DFT-HSE06 gives substitutional platinum paired with substitutional sulfur in Si-I (charge 0, spin 1, about C3v symmetry, nucleus: Si with 4 Si at 2.35 to 2.36 Å, 5.81 Å from the atom with the most spin, mean of 3 alike) (remark: the ground state is unsure; sensitive to the k-mesh; the isotropic part lacks core polarization) a principal ²⁹Si hyperfine value (smallest in size) of -5.28 MHz, a principal ²⁹Si hyperfine value (middle in size) of -5.33 MHz and a principal ²⁹Si hyperfine value (largest in size) of -6.80 MHz.